First-principles data

crystal & symmetry & functional & result \\
\hline
MgHgZn2Se4 & I-4 & HSE06 & calculated least direct gap 1.92 eV; calculated band gap with spin-orbit coupling 1.79 eV \\
In3AlAs4 & P-43m & HSE06 & calculated least direct gap 1.03 eV; calculated band gap with spin-orbit coupling 0.91 eV \\
Li2Mg3Si2 & R3m & HSE06 & calculated least direct gap 1.17 eV \\
ZnGeSbAs & Cc & HSE06 & calculated least direct gap 0.77 eV \\